DFT results

r2SCAN meta-GGA predicts that an O atom (bonded to 2 Ga and 1 Zn; 3.28 Å from the defect) at interstitial H (charge +1; as a hydroxyl; nearest metals Zn at 2.4 Å, Ga at 2.5 Å, Zn at 2.7 Å, Zn at 3.3 Å and Zn at 3.3 Å) in amorphous InGaZnO4 of low density (4.75 g/cm³) (remark: not checked against measurements; a learned potential made the glass; includes a lasting rearrangement of the glass; without the cell's charged background, about 0.2 eV higher per unit of positive charge; with the core hole its sign may differ) has an initial-state oxygen 1s core-electron binding energy minus its mean value in the film without defects of 0.11 eV and an O 1s binding energy shift without final-state effects, relative to the same atom in the absence of the defect of 0.20 eV.